Computed values

HSE06 predicts that Zr4CuAg (space group P4/mmm) has a theoretical band gap of 0.00 eV.
PBEsol predicts that CdZnTe2 (space group I-42d, no. 122) has a theoretical band gap of 0.89 eV.
HSE06 gives Pb3Ge2Si (space group Imm2, no. 44) a theoretical band gap of 0.00 eV.
rVV10 gives CaAgSCl (space group R3m, no. 160) a theoretical band gap of 1.52 eV.
PBEsol gives Mg3ZnS3Se (space group P3m1) a theoretical band gap of 2.11 eV.
HISS gives CSi11 (space group P3m1, no. 156) a theoretical band gap of 0.00 eV.
r²SCAN predicts that Cu2ZnHfS4 (space group I-42m) (+0.8% biaxial strain in the (001) plane) has a theoretical band gap of 1.45 eV.
TPSSh predicts that AlGa2P2Sb (space group Cm, no. 8) (-2% (100) biaxial strain) has a theoretical band gap of 1.08 eV.
DD-r2SCANH+SOC gives YSbV2O8 (space group I-4m2, no. 119) a theoretical band gap of 3.79 eV.
OFR2 gives Hf3Fe2Ni (space group P4/mmm) (+1% uniaxial strain along [100]) a theoretical band gap of 0.00 eV.
PBE0 gives ScGaAlN3 (space group I4mm) (+3% biaxial strain in the (110) plane) a theoretical band gap of 2.80 eV.
HSE06 predicts that β-cristobalite SiO2 (space group I-42d) (+2% uniaxial strain along [100]) has a theoretical band gap of 7.47 eV. In the lab, unstrained SiO2 (amorphous, fused silica) shows a band gap of 9.0 eV (298 K).